First-principles data

InAl2P2Sb (space group P3m1, trigonal)
functional: r²SCAN
lattice parameter along the a axis: 4.098 angstrom
lattice constant c: 10.24 angstrom
ρ_calc: 3.929 g/cm³
average nearest-neighbor distance: 2.479 angstrom

Al2BP2As (space group I-4m2, tetragonal)
functional: r²SCAN
remark: without LO-TO splitting
top zone-centre optical mode: 638 cm⁻¹

La2YLuO6 (space group P21/c)
functional: r²SCAN
ρ_calc: 7.082 g/cm³
average nearest-neighbor distance: 2.248 angstrom
lattice parameter along the a axis: 5.850 angstrom
b lattice parameter: 6.051 angstrom
lattice constant c: 10.27 angstrom
angle β between the conventional lattice vectors a and c: 124.6 degrees

HgIn4Sb4S (space group R3m, rhombohedral), -1% uniaxial strain along [1-100]
functional: LDA
calculated bandgap energy: 0.00 eV